According to r²SCAN, the P21/c monoclinic phase of HfO₂ with In dopants on 12.5% of cation sites and Nb co-dopants on 12.5% (relaxed lattice parameters and positions (zero stress), one Hf₂₄In₄Nb₄O₆₄ SQS, no configurational averaging) (remark: not checked against measurements) has an energy relative to the polar Pca21 phase of -46.2 meV per formula unit.

At the PBEsol level, antipolar orthorhombic ZrO₂ (space group Pbca) in which yttrium and titanium substitute for 12.5% and 6.25% of the cations, respectively, and 3.12% of the oxygen sites are left empty to compensate (relaxed lattice parameters and positions (zero stress), one Zr₂₆Y₄Ti₂O₆₂ SQS, no configurational averaging) (remark: not checked against measurements; the polar phase is strongly distorted) shows an energy relative to the polar Pca21 phase of -1.0 meV per formula unit.

According to r²SCAN, HfO₂ with the monoclinic P21/c structure, Nd acceptors on 18.8% of the cation sublattice, O-site vacancies (4.69%) providing charge compensation (relaxed lattice parameters and positions (zero stress), one Hf₂₆Nd₆O₆₁ SQS, no configurational averaging) (remark: not checked against measurements; the polar phase is strongly distorted) has an energy relative to the polar Pca21 phase of -6.5 meV per formula unit.

At the LDA level, antipolar o-ZrO₂ (Pbca) with 3.12% Cd cation substitution compensated by 1.56% vacancies on the O sublattice (relaxed lattice parameters and positions (zero stress), one Zr₃₁CdO₆₃ SQS, no configurational averaging) (remark: not checked against measurements) shows an energy relative to the polar Pca21 phase of -11.2 meV per formula unit.